When the (11-20) facet of rhombohedral PdZnF6 (R-3) (10.0 Å film) is calculated with WC, the calculated band gap is 0.67 eV.

When a free-standing 2D crystal of monoclinic TiSn4S9Se (Cm) (2 layers) is calculated with HSE06+D3(BJ) (remark: doubtful: differences from other cells or methods may come from unequal k-meshes, smearings or other settings), the calculated band gap is 1.13 eV.